Formula	Symmetry	Functional	Spin polarization of the current (negative for minority spin) [%]	min. plasma freq. over all directions [eV]	Largest principal value of the plasma frequency tensor [eV]	Resistivity × mean free path (ρλ) [10⁻¹⁶ Ω m²]	ρλ figure of merit along the optimum axis [10⁻¹⁶ Ω m²]	Resistivity–mean free path product along the least favorable axis [10⁻¹⁶ Ω m²]
HfFeGe	P-62m	r2SCAN	-18	1.97	2.80	27.2	19.2	34.4